Computed values

Calculations on Fe3GeMn3Sn (P-6m2, #187) with GGA-PBEsol yield a V/N of 12.3 Å³ per atom.

In experiments on AlSb (F-43m), the shear modulus is 33 GPa (polycrystal, 298 K), the Young's modulus is 83 GPa (polycrystal, 298 K), the C11 is 89.39 GPa (sphalerite, 300 K, ultrasonic wave propagation), the C12 is 44.3 GPa (300 K) and the C44 is 41.55 GPa (sphalerite, 300 K, ultrasonic wave propagation). With GGA-PBE, we obtain for zinc-blende aluminium antimonide a G_VRH of 29.95 GPa, a Young's modulus (Voigt–Reuss–Hill average) of 74.55 GPa, an elastic stiffness c11 of 77.21 GPa, an elastic stiffness c12 of 34.43 GPa and an elastic stiffness c44 of 37.52 GPa.

With PBE0, we obtain for ZrSiC2 (R3m) a computed Eg (direct) of 2.398 eV.

When unstrained GaP0.5As0.5 (alloy, F-43m) is measured, the band gap is 2.05 eV. Calculations on AsGa2P (P3m1, #156) (+1.6% biaxial strain in the (0001) plane) with HSE06@PBE yield a computed band gap Eg of 1.34 eV.

With MS2, we obtain for AlCoRuTa (P4mm, #99) a density of electronic states g(E) within roughly 0.2 eV on either side of the Fermi level of 0.577 states/eV per atom and a mean Fermi speed of 2.999 10⁵ m/s.

With GGA-PBEsol, we obtain for Ge3N8Si3 (R-3m, #166) a unit-cell edge length a of 5.632 Å, a cell parameter along the c axis of 13.88 Å, a ρ of 5.413 g cm⁻³ and a mean distance to the closest neighbouring atom of 1.884 Å.

Calculations on C2GeSi3 (I-4m2, #119) (-4.5% biaxial strain in the (001) plane) with GGA-PBE yield a density of electronic states g(E) within roughly 0.2 eV on either side of the Fermi level of 0.288 states/eV per atom.

Calculations on Ge2SiSn (Cm, #8) with GFN1-xTB (tight binding) yield an energy measured from that of the Cm ordering with an unlike-pair fraction of 61% of 21.57 meV per atom.

With optB88-vdW, we obtain for CGe7 (C2/m, #12) (+2.25% biaxial strain in the (001) plane, other dimensions held) a density of electronic states g(E) within roughly 0.4 eV on either side of the Fermi level of 0.133 states/eV per atom.

With MACE-MPA-0+D3(BJ) (machine-learned potential), we obtain for BeHg4Te5 (Imm2, #44) a V/N of 32.2 Å³ per atom.

Calculations on Mo2NbSe8W (Pmm2, #25) (-1.5% biaxial strain in the (010) plane) with r²SCAN (remark: doubtful) yield a density of electronic states g(E) within roughly 0.4 eV on either side of the Fermi level of 0.280 states/eV per atom.

Calculations on AgAlW2O8 (P2/c) with GGA-PBEsol yield a V/N of 11.4 Å³ per atom.